First-principles data

With r²SCAN with spin–orbit coupling, we obtain for C₁₆H₁₂N₂O₈Zn (space group Fdd2) a spin-orbit-induced spin splitting in the valence band of 1 meV and a SOC-induced conduction-band spin splitting of 0.00 meV.

Calculations on TiAu₃Al (space group Pm3̄m) with r2SCAN yield a formation energy per atom of -0.4 eV per atom.

With r2SCAN, we obtain for Co₂RhIr₃ (space group R3̄m) a free-carrier plasma frequency of 4.79 eV, a root-mean-square Fermi velocity of 3.18 ×10⁵ m/s, a ρ0λ product of 7.83 ×10⁻¹⁶ Ω m², a minimum plasma frequency of 2.96 eV, a highest plasma frequency ωp in any direction of 5.48 eV and a ρλ along the most favorable axis of 6.41 ×10⁻¹⁶ Ω m².

Calculations on CaHfWO₆ (space group P3̄1c) with r2SCAN yield a K/G of 2.05, a speed of sound (longitudinal) of 5.16 km/s, a vt of 2.80 km/s, an average sound velocity of 3.13 km/s, a ΘD of 392 K and a minimum lattice thermal conductivity of 1.1 W m-1 K-1.

Calculations on C9H6BrNO (space group P21/c) with r²SCAN with spin–orbit coupling yield a spin-orbit-induced spin splitting in the valence band of 0.00 meV, a valence-band spin-splitting coefficient α of 0.00 eV Å, a SOC-induced conduction-band spin splitting of 0.00 meV and a conduction-band spin-splitting coefficient α of 0.00 eV Å.

Calculations on Ruddlesden-Popper dicalcium manganate (space group I4₁/acd) with r²SCAN+U yield a Mn 3d PDOS per atom integrated over occupied states of 4.8, an occupied Mn 3d band centre relative to the VBM of -3.80 eV, an O 2p PDOS per atom integrated over occupied states of 5.2 and an occupied O 2p band centre relative to the VBM of -1.97 eV.

With r2SCAN, we obtain for MgHfIn₂ (space group P4/mmm) a ⟨q_Bader⟩(Mg) of 1.50 e, a ⟨q_Bader⟩(Hf) of 0.73 e and a ⟨q_Bader⟩(In) of -1.11 e.

Calculations on CsHgNiCl6 (space group C2) with r²SCAN+U+rVV10 yield a mh* along a of 7.3 m_e and a b-axis hole mass mh,b of 16 m_e.

With r2SCAN, we obtain for TaMnFe₄ (space group F4̄3m) a zz component of the Ta electric-field-gradient tensor in its principal axis system of 0.00 ×10²¹ V/m², a zz component of the Mn electric-field-gradient tensor in its principal axis system of 0.00 ×10²¹ V/m², a zz component of the Fe electric-field-gradient tensor in its principal axis system of -5.99 ×10²¹ V/m² and an iron electric field gradient (EFG) asymmetry parameter of 0.00.

Calculations on LaSbAs₂ (space group Cm) with r²SCAN+rVV10 yield an As 4s PDOS per atom integrated over occupied states of 1.6, an EF-referenced center of mass of the occupied As 4s partial DOS of -10.44 eV, an As 4p PDOS per atom integrated over occupied states of 3.6 and an EF-referenced center of mass of the occupied As 4p partial DOS of -2.46 eV.

Calculations on Mg₅RhAu₂In₂ (space group P4/mbm) with r2SCAN yield a DOS at EF with SOC of 0.36 per eV per atom.

With r2SCAN, we obtain for Na₂MnTi₂Se₆ (space group C2/m) a valence band effective density of states Nv at 300 K of 4.6e+19 cm⁻³, a VB1–VB2 splitting in the spin channel of the VBM of 0.35 eV and an energy separation between the spin-up and spin-down valence-band maxima of 0.36 eV.